With r²SCAN+rVV10, we obtain for a single Mo adatom on the W(110) surface alloy with 25 at.% Au in the outermost layer (remark: the added element's arrangement is assumed) a nearest-neighbour distance to W at the preferred adsorption site of 2.42 Å, an adatom height at the lowest-energy site, relative to the outermost atom of the clean surface of 1.44 Å, a Bader charge q in the most favorable site of 0.06 e and an adatom spin moment magnitude (Hirshfeld) at the preferred adsorption site of 0.00 μ_B.